DFT (PBEsol) gives RbZnAs in P4/nmm (lattice fixed to that of KZnAs) a mean density of states in a window of roughly ±0.2 eV centred on EF of 0.058 states/eV per atom. hybrid DFT (HSE06) predicts that KSmSe2 in R-3m (at 1.5 GPa) has a mean density of states in a window of roughly ±0.2 eV centred on EF of 0.730 states/eV per atom, an electron spin polarization in an energy window around EF of 99.15 % and a highest spin moment of any atom of 5.379 μ_B. hybrid DFT (HSE06) predicts that HfTiN2 in Pmma has a mean density of states in a window of roughly ±0.2 eV centred on EF of 0.225 states/eV per atom. DFT (r2SCAN) gives Li2Ge in Cmcm a mean density of states in a window of roughly ±0.2 eV centred on EF of 0.199 states/eV per atom. AM05 predicts that TaNbSiGe in Pmm2 has a mean density of states in a window of roughly ±0.2 eV centred on EF of 0.392 states/eV per atom and a mean Fermi speed of 6.589 10⁵ m/s. DFT-LDA predicts that AgPdCuSn in I-4m2 has a mean density of states in a window of roughly ±0.2 eV centred on EF of 0.358 states/eV per atom and a mean Fermi speed of 8.962 10⁵ m/s. DFT (PBEsol) gives In2AsAlSb4 in Pm a mean density of states in a window of roughly ±0.2 eV centred on EF of 0.089 states/eV per atom. DFT (r2SCAN) gives LaCuO3 in R-3c (-1.2% strain applied along the [0001] axis) a mean density of states in a window of roughly ±0.2 eV centred on EF of 0.254 states/eV per atom, a total energy per atom referenced to zero strain of 1.152 meV per atom and a longitudinal stress in uniaxial tension (+) or compression (−) of -2.679 GPa. vdW-DF-C09 predicts that NbVW2 in Fm-3m has a mean density of states in a window of roughly ±0.2 eV centred on EF of 0.717 states/eV per atom and a mean Fermi speed of 6.372 10⁵ m/s. BEEF-vdW gives PdTa2S4Se2 in C2/m a mean density of states in a window of roughly ±0.2 eV centred on EF of 0.167 states/eV per atom. DFT-LDA predicts that MgTiGa2 in P4/mmm (lattice fixed to that of MgZrGa2) has a mean density of states in a window of roughly ±0.2 eV centred on EF of 0.462 states/eV per atom and a mean Fermi speed of 4.715 10⁵ m/s. DFT (PBEsol) gives V4Rh in I4/m (lattice fixed to that of Ta4Rh) a mean density of states in a window of roughly ±0.2 eV centred on EF of 1.083 states/eV per atom. DFT-LDA gives WTa2S5Te in P3m1 a mean density of states in a window of roughly ±0.2 eV centred on EF of 0.707 states/eV per atom. rev-vdW-DF2 gives TaNbMo2C3 in R3m a mean density of states in a window of roughly ±0.2 eV centred on EF of 0.474 states/eV per atom. SCAN+rVV10 gives CaLaN4 in C2 a mean density of states in a window of roughly ±0.2 eV centred on EF of 0.476 states/eV per atom. HISS predicts that Ba2ScTiO6 in Fm-3m (lattice fixed to that of Ba2ScSnO6) has a mean density of states in a window of roughly ±0.2 eV centred on EF of 0.525 states/eV per atom. DFT (PBEsol) predicts that full-Heusler TiCo2Ga (+4.5% (001) biaxial strain, out-of-plane dimension fixed) has a mean density of states in a window of roughly ±0.2 eV centred on EF of 0.485 states/eV per atom, a mean Fermi speed of 2.717 10⁵ m/s, an electron spin polarization in an energy window around EF of 72.46 %, a highest spin moment of any atom of 0.623 μ_B, a total energy per atom referenced to zero strain of 59.99 meV per atom and a mean biaxial stress (tension positive) of 16.19 GPa. MS-B86bl gives Rh7Ga in Fm-3m (lattice fixed to that of Co7Ga) (remark: doubtful) a mean density of states in a window of roughly ±0.2 eV centred on EF of 0.783 states/eV per atom. hybrid DFT (HSE06) predicts that Ca2Pd3Zn in R-3m has a mean density of states in a window of roughly ±0.2 eV centred on EF of 0.251 states/eV per atom. DFT (PBEsol) predicts that RuPtO4 in Cmmm (at 6 GPa) has a mean density of states in a window of roughly ±0.2 eV centred on EF of 0.608 states/eV per atom. optB88-vdW predicts that TiSnPtSe6 in P3m1 (+2.4% (0001) biaxial strain) has a mean density of states in a window of roughly ±0.2 eV centred on EF of 0.321 states/eV per atom, a total energy per atom referenced to zero strain of 10.39 meV per atom and a mean biaxial stress (tension positive) of 2.869 GPa. DFT (r2SCAN) predicts that AuPd2Zn in P4/mmm (remark: doubtful: two programs disagree under PBEsol) has a mean density of states in a window of roughly ±0.2 eV centred on EF of 0.365 states/eV per atom, an orientationally averaged ρλ figure of merit of 12.52 10⁻¹⁶ Ω m² and an in-plane ρ0 × λ (⊥ c) of 14.50 10⁻¹⁶ Ω m². hybrid DFT (HSE06) predicts that CaGa4 in I4/mmm (lattice fixed to that of BaGa4) has a mean density of states in a window of roughly ±0.2 eV centred on EF of 0.214 states/eV per atom. HISS predicts that Zr2ZnIn in Pmmm has a mean density of states in a window of roughly ±0.2 eV centred on EF of 0.547 states/eV per atom, a mean Fermi speed of 4.349 10⁵ m/s, a G_VRH of 48.25 GPa, a Young's modulus (Voigt–Reuss–Hill average) of 125.6 GPa, a Poisson's ratio (Hill) of 0.301 and an isotropic aggregate VP of 4.768 km s⁻¹. SG4 gives Ta2RuRh in Fm-3m a mean density of states in a window of roughly ±0.2 eV centred on EF of 1.455 states/eV per atom and a mean Fermi speed of 3.272 10⁵ m/s. rev-vdW-DF2 gives YCu4Al in F-43m a mean density of states in a window of roughly ±0.2 eV centred on EF of 0.141 states/eV per atom. DFT-LDA predicts that LaAuZnP2 in P3m1 (on the lattice of LaAuZnAs2) has a mean density of states in a window of roughly ±0.2 eV centred on EF of 0.062 states/eV per atom. r2SCAN+SOC gives HfZrZnIn in I4/mmm (at 15 GPa) a mean density of states in a window of roughly ±0.2 eV centred on EF of 0.703 states/eV per atom. SG4 predicts that ZrPtSi2 in R-3m has a mean density of states in a window of roughly ±0.2 eV centred on EF of 0.239 states/eV per atom, a mean Fermi speed of 6.019 10⁵ m/s, a Drude ħω_p (rms average over x, y and z) of 3.964 eV, an unscreened plasma energy in the basal plane of 3.833 eV, a free-carrier plasma energy in the c direction of 4.214 eV and an orientationally averaged ρλ figure of merit of 21.02 10⁻¹⁶ Ω m². optB88-vdW gives 2H-NbSe2 a mean density of states in a window of roughly ±0.2 eV centred on EF of 0.997 states/eV per atom. HISS+SOC gives Cu3Al in P6_3/mmc a mean density of states in a window of roughly ±0.2 eV centred on EF of 0.257 states/eV per atom. TM predicts that YCo3B2 in P6/mmm (at 20 GPa) has a mean density of states in a window of roughly ±0.2 eV centred on EF of 0.495 states/eV per atom.